First-principles data

Compound  Case  Method  Remark  net growth per cycle of silicon at a deposition temperature of 400 °C [atoms/nm²]  net growth per cycle of titanium at a deposition temperature of 400 °C [atoms/nm²]
thermal ALD of TiSi2 on Si-terminated C54-TiSi2(111) from TiF4, then SiH3Cl  doses: 10 Pa for 2 s then 100 Pa for 10 s, with 5 s purges  a mean-field microkinetic model on r2SCAN+rVV10//rev-vdW-DF2 (worse than guessing on published processes)  this model missed its lab check; some by-products' volatility is assumed; saturation is unsure, as dense layers rebuild the surface; self-limited growth; the amount may depend on the film's assumed reach; the outcome rests on a by-product's vapour pressure, which is very unsure  19  9.6